Calculated properties

When ordered NbAs0.5P0.5 (100) (space group Imm2) (slab thickness = 6.8 Å) is calculated with revPBE (remark: doubtful: it includes the strain energy of another functional's geometry), the surface energy is 2.1 J/m².

We ran r2SCAN+rVV10 on a sheet of WMoSe2Te2 (space group Pmn21) (1 layer) (remark: doubtful) and found that its IP is 4.6 eV.

Measurements on undoped InGaO3 (β-Ga2O3 type, C2/m) find a band gap of 3.3 eV (approximate). We ran PBE+D3 on a neutral vacant O site (site 1 of 3) in monoclinic InGaO3 (calculated in a cell of 30 atoms) and found that its calculated largest spacing between adjacent energy levels near the Fermi level is 1.506 eV and its calculated E_LUMO − E_HOMO is 1.506 eV.

When Heusler MnNi2Sb (110) (space group Fm-3m) (slab thickness = 8.4 Å) is calculated with RPBE, the surface energy is 1.0 J/m².

When defect stannite zinc indium selenide (space group I-42m) is calculated with PBE+D3(BJ), the enthalpy of formation is -0.6 eV per atom.

When a (010) slab of Sc2Pt3Si2 (thickness of about 9 Å, with substitution of the outermost Sc by Lu) is calculated with PBEsol, the vacuum work function is 3.5 eV.

We ran r2SCAN on a neutral vacant Mo site in Chevrel-phase BaMo6S8 (relative to the pure elements, supercell of 30 atoms) and found that its defect formation energy is 2.5 eV.

When the (11-20) surface of ferroelectric LiNbO3 (space group R3c) (7.7 Å film) is calculated with PBE (remark: doubtful: it includes the strain energy of another functional's geometry), the surface energy is 1.0 J/m².

When Cs2Mg2BrCl2I3 (space group Pm) is calculated with PBEsol, the average volume per atom is 35 Å3/atom.

We ran PBE on a (10-10) slab of NiAl (nickel monoaluminide) (space group R-3m) (slab thickness = 7.1 Å) and found that its surface energy is 1.4 J/m².

When N-site C (site 3 of 6) in ordered Ga0.5Al0.5N (space group P1) (1 out of 12) is calculated with r2SCAN, the substitution energy is 4.7 eV.

We ran PBEsol on the (001) surface of rutile VO2 (space group P42/mnm) (7.0 Å film) and found that its surface energy is 1.4 J/m².

We ran MACE-MPA-0 (machine-learned potential) on a neutral Se-on-Ge antisite (site 2 of 2) in ordered GeSb2Se0.5Te3.5 (space group P1) (relative to the pure elements, supercell of 28 atoms) (remark: doubtful: it includes the strain energy of another functional's geometry) and found that its defect formation energy is 0.9 eV.

When MgIn2Sb (010) (space group Cm) (slab thickness = 10.3 Å) is calculated with PBEsol, the DOS near E_F (about ±0.2 eV) is 0.415 states/eV per atom.

When a neutral Cu interstitial in antifluorite potassium monoxide (K-rich environment, 48 atoms per supercell) is calculated with r2SCAN, the defect formation energy is 2.8 eV.

We ran PBE on fluorite-type CoSi2 (space group Fm-3m) and found that its DOS near E_F (about ±0.4 eV) is 0.355 states/eV per atom.

When a neutral vacant Cd site in ordered Cd0.5Zn0.5S0.5Se0.5 (space group R3m) (calculated in a cell of 28 atoms) is calculated with PBE (remark: doubtful: the moment doesn't fit the electron count, so bands are partly filled on this k-mesh), the total magnetic moment per cell is 0.605 μ_B and the maximum spin magnetic moment on a single atom is 0.186 μ_B.

When As substituting for Sn (8-fold site) in shandite-type Ni3Sn2S2 (space group R-3m) (25% As) is calculated with revTPSS, the DOS near E_F (about ±0.4 eV) is 0.452 states/eV per atom.

Experiment gives C (graphene) a work function of 4.5 eV (monolayer, pristine, undoped). We ran rVV10 on a sheet of C (space group R-3m) (3 layers) (remark: doubtful) and found that its vacuum work function is 4.3 eV.

When a neutral Zn-on-Ga antisite in InGaZnO4 (space group R3m) (28-atom cell) is calculated with PBEsol (remark: doubtful: the moment doesn't fit the electron count, so bands are partly filled on this k-mesh), the total magnetic moment per cell is 0.809 μ_B and the maximum spin magnetic moment on a single atom is 0.103 μ_B.

We ran SevenNet-0 (machine-learned potential) on RuIr (11-20) (space group P-6m2) (slab thickness = 5.4 Å) and found that its surface energy is 2.7 J/m².

When K3SbS4 (potassium tetrathioantimonate) (space group I-43m) is calculated with r2SCAN+D3(BJ), the calculated bandgap is 2.7 eV.

When a (100) film of SiO2 (about 8 Å thick, with S for the outermost O) is calculated with HSE06@PBE, the calculated min. direct gap is 2.570 eV.

When a neutral Al vacancy (site 4 of 4) in GaAl2N3 (space group Cm) (36-atom cell) is calculated with PBE, the total magnetic moment per cell is 3 μ_B and the maximum spin magnetic moment on a single atom is 0.232 μ_B.

When an ultrathin sheet of 3R-molybdenum(IV) selenide (space group R3m) (3 monolayers) is calculated with HSE06@PBE (remark: doubtful), the CBM depth below vacuum is 3.7 eV.

Measurements on MnBi (P63/mmc) find a saturation moment per atom of 1.98 μB (low-temperature phase). When MnBi (space group P63/mmc) is calculated with WC, the net spin moment is 1.7 μB/atom.

We ran PBE on the (0001) surface of TaW3 (space group R-3m) (4.6 Å film) and found that its DOS near E_F (about ±0.2 eV) is 1.137 states/eV per atom.

When a neutral Ga vacancy in GaAlInN3 (space group P3m1) (24-atom cell, from the pure elements) is calculated with optB88-vdW (remark: doubtful: it includes the strain energy of another functional's geometry), the defect formation energy is 4.7 eV.

When Ru2Al3 (space group I4/mmm) is calculated with LDA, the DOS near E_F (about ±0.2 eV) is 0.263 states/eV per atom.

We ran LDA on TiW2MoSe4Te3S (space group Pm) (remark: doubtful: it includes the strain energy of another functional's geometry) and found that its ΔH_mix relative to W3MoSe4Te3S (Pm) and Ti3MoSe4Te3S (Pm) is 17.39 meV/atom.

We ran HSE06@PBE on a (001) slab of MgSiO3 (magnesium metasilicate) (thickness of about 7 Å, with substitution of the outermost O by S) and found that its IP is 6.8 eV.

When In4Te2SeS (space group Cm) is calculated with PBEsol+D3 (remark: doubtful: the gap is so narrow that the bands may be inverted), the harmonic mean of the directional hole effective masses is 0.158 m_e.